| Crystal | Space group | System | Functional | Remark | Result |
|---|---|---|---|---|---|
| WMoC | P-3m1 | - | HSE06 | - | computed band gap 0.00 eV |
| Ni₆Zn₂N | #225 | - | PBEsol | - | bulk modulus 210 GPa |
| La₂CoSiGe | #8 | - | r2SCAN | - | density of states within about 0.4 eV of the Fermi level 0.748 states/eV per atom; energy of mixing from La2CoGe2 and La2CoSi2 in the C2/m structure 0.420 meV/atom |
| SnGe2Si5 | I-42m | Al substituting for Si (next to 4 Si), 1 in 25 | PET-OMAD-S (machine-learned potential) | - | substitution energy 0.52 eV |
| Ag₂Cu₃NiSn₂ | #25 | - | r2SCAN+rVV10 | - | density of states within about 0.4 eV of the Fermi level 0.344 states/eV per atom |
| Ba₂ScO₄ (001) surface | #139 | thickness t = 19.8 Å | PBEsol | - | work function 4.29 eV |
| MnB (001) surface | #63 | thickness t = 8.8 Å | r2SCAN | - | density of states within about 0.2 eV of the Fermi level 0.343 states/eV per atom; spin polarisation near the Fermi level -3.74 %; largest spin moment on one atom 3.134 μB |
| NbAu₂ | #63 | lithium at the gold position (Li_Au), 1/24 substitution | r2SCAN | - | density of states within about 0.4 eV of the Fermi level 0.554 states/eV per atom |
| Sr2MgAu4Si3 | P-4m2 | Ge substituting for Si (4-fold site), 1 in 12 | PBEsol | - | substitution energy -0.13 eV |
| CaZn₃Al (100) surface | #107 | thickness t = 4.2 Å | HSEsol | - | density of states within about 0.2 eV of the Fermi level 0.442 states/eV per atom |
| TiTaAlC | #187 | - | HSE06 | - | density of states within about 0.4 eV of the Fermi level 0.252 states/eV per atom |
| SrPdP | #109 | - | PBEsol+DMFT | - | largest lasting moment of a d shell in the paramagnet 0.020 μB; largest instantaneous moment of a d shell 0.666 μB; mass enhancement of the quasiparticles 1.018 |
| CuSiO₃ | #51 | - | HSE06+D3(BJ) | not the ground state | computed gap between filled and empty levels 3.823 eV; largest spin moment on one atom 0.777 μB |
| C15 NbCr₂ | - | ruthenium at the chromium position (Ru_Cr), 1/16 substitution | HSE06 | - | density of states within about 0.4 eV of the Fermi level 0.762 states/eV per atom |
| SrInAlGe₂ (112̄0) surface | #156 | thickness t = 4.4 Å | PBEsol | - | ionization energy 4.11 eV |
| MoRhPt | #107 | neutral platinum vacancy defect (Vac_Pt), 27-atom host supercell | PBEsol | - | density of states within about 0.4 eV of the Fermi level 0.814 states/eV per atom |
| Hf2ZnIn | - | (110) film, about 8 Å thick, with Ga for the outermost In | HISS+SOC | - | density of states within about 0.2 eV of the Fermi level 0.718 states/eV per atom |
| Zr₅NO₂ | - | (110)-oriented film, film thickness ~10 Å, plane indexed on the ordered lattice, Se replacing the outermost O atoms | vdW-DF3-opt1 | - | work function 3.63 eV |
| MgHgZn₂Se₄ | #82 | - | PET-MAD-S 1.6+D3(BJ) (machine-learned potential) | - | shear modulus (Hill average) 21.47 GPa; Young's modulus (Hill average) 57.04 GPa; elastic constant C11 74.07 GPa; elastic constant C12 47.06 GPa; elastic constant C13 46.82 GPa; elastic constant C33 70.09 GPa |
| SnSSe | #24 | arsenic at the selenium position (As_Se), 25% As doping | PBEsol+SOC | - | net spin moment of the cell 0.997 μB; largest spin moment on one atom 0.369 μB; largest orbital moment on one atom, in size 0.001 μB |
| rutile SnO₂ | #136 | ruthenium at the tin position (Ru_Sn), 1/8 substitution | MS-B86bl | - | net spin moment of the cell 2 μB; largest spin moment on one atom 1.486 μB |
| MgScNi (001) surface | #63 | thickness t = 7.5 Å | r2SCAN | - | density of states within about 0.2 eV of the Fermi level 0.865 states/eV per atom |
| Co₄Pt₃Pd | #123 | gallium at the cobalt position (Ga_Co) (next to 4 Co, 4 Pd and 4 Pt), 25% Ga doping | LDA | - | density of states within about 0.4 eV of the Fermi level 1.088 states/eV per atom; spin polarisation near the Fermi level -57.45 %; net spin moment of the cell 6.432 μB; largest spin moment on one atom 1.795 μB |
| ScMnRh2 | P4/mmm | Zr substituting for Sc, 1 in 8 | r2SCAN | - | lattice constant a 4.388 Å; lattice constant c 3.172 Å; mean distance from the doped site to its 8 nearest neighbours 2.704 Å; change in volume per atom 0.634 % |
| Ba₃Au₄ | - | (010)-oriented film, with a thickness of about 12 Å | HSE06 | - | computed band gap 0.00 eV |
| ScAlInTe₄ | #74 | - | PET-MAD-S 1.6 (machine-learned potential) | - | volume 31.4 Å³ per atom |
| RhPt₈Al₂ (100) surface | #12 | thickness t = 13.3 Å | HSE12s | - | computed band gap 0.00 eV |
| Fe₃Al₄ | #12 | - | rMS-RPBEl | doubtful: it includes the strain energy of another functional's geometry | formation energy -0.30 eV per atom |
| ScCuSe2 | P3m1 | (11-20) surface, 11.7 Å film | HSE06 | - | ionization energy 5.51 eV |
| LN-type ZnSnO₃ | - | sodium at the tin position (Na_Sn), 25% Na doping | r2SCAN | - | net spin moment of the cell 3 μB; largest spin moment on one atom 0.464 μB |
| YHBrI | - | neutral bromine vacancy defect (Vac_Br) in a sheet, 36-atom host supercell | vdW-DF2 | doubtful | electron affinity 3.83 eV |
| W | Pm-3n | Mg substituting for W (12-fold site), 1 in 32 | MS0 | - | density of states within about 0.4 eV of the Fermi level 0.469 states/eV per atom |